PBEsol gives CoPSe (#198) a formation energy of -0.5 eV/atom.
revTPSS predicts that TiCrRu4Ir2 (Cmmm) (remark: doubtful: it includes the strain energy of another functional's geometry) has a formation energy of -0.2 eV/atom.
vdW-DF2 gives RbKPdBr4 (Pmmm) a formation energy of -1.5 eV/atom.
LAK predicts that Ca2HfZrSb3P (#6) (remark: doubtful: it includes the strain energy of another functional's geometry) has a formation energy of -0.9 eV/atom.
PET-OMAD-S (machine-learned potential) gives PtAg2 (Cmcm) a formation energy of 0.1 eV/atom.
r2SCAN gives Al6PAs5 (#156) a formation energy of -0.6 eV/atom.
PBEsol gives Ag3Al (#139) a formation energy of -0.1 eV/atom.
HSE06 gives BaCu2Al (R-3m) a formation energy of -0.2 eV/atom.
SevenNet-0 (machine-learned potential) gives Ti3C2Sn MAX phase (P63/mmc) a formation energy of -0.9 eV/atom.
HSE06 gives ZrV2S2Se4 (#12) (remark: doubtful: it includes the strain energy of another functional's geometry) a formation energy of -1.1 eV/atom.
SCAN predicts that TaSe2H (#160) (remark: doubtful: it includes the strain energy of another functional's geometry) has a formation energy of -0.8 eV/atom.
r2SCAN gives Ba4ClF7 (#6) a formation energy of -3.9 eV/atom.
vdW-DF2 predicts that Sc3RhNi2 (#123) has a formation energy of -0.8 eV/atom.
PBEsol gives BaAg3Ga (#107) a formation energy of -0.2 eV/atom.
PBEsol predicts that Mn4STe3 (#160) (remark: not the ground state) has a formation energy of 0.1 eV/atom.
HSE06 gives MgIrZn2 (#123) a formation energy of -0.3 eV/atom.
r2SCAN gives Pt2CdZn (#123) a formation energy of -0.5 eV/atom.
LDA gives Ga6P3SbAs2 (#8) a formation energy of -0.3 eV/atom.
BEEF-vdW predicts that RhZnAl4 (#141) has a formation energy of -0.3 eV/atom.
SCAN predicts that MgLa2Y (#99) has a formation energy of 0.0 eV/atom.
revTPSS gives BaNi (#194) (remark: doubtful: it includes the strain energy of another functional's geometry) a formation energy of 0.1 eV/atom.
TM gives In2Al2N3As (#25) a formation energy of -0.4 eV/atom.
MS-B86bl predicts that AgInGeS4 (#82) has a formation energy of -0.3 eV/atom.
r2SCAN gives ZrRuAg2 (#123) a formation energy of -0.1 eV/atom.
PBEsol gives V4ZnCuC2 (#187) a formation energy of -0.3 eV/atom.
PBEsol predicts that Ba2SiSe5 (#8) has a formation energy of -1.2 eV/atom.
PBEsol gives Nb2GaC (#160) a formation energy of -0.6 eV/atom.
AM05 predicts that ZrCoGe (P4/nmm) (remark: doubtful: it includes the strain energy of another functional's geometry) has a formation energy of -0.8 eV/atom.
MS2 predicts that SrAu3Ag2 (#191) (remark: doubtful: it includes the strain energy of another functional's geometry) has a formation energy of -0.3 eV/atom.
PET-OMAD-S (machine-learned potential) predicts that Mg3MoN4 (#31) has a formation energy of -0.9 eV/atom.
PBEsol predicts that SrAl2S4 (#66) has a formation energy of -1.5 eV/atom.
PBEsol gives Ga4AlP3NSb (#8) a formation energy of -0.3 eV/atom.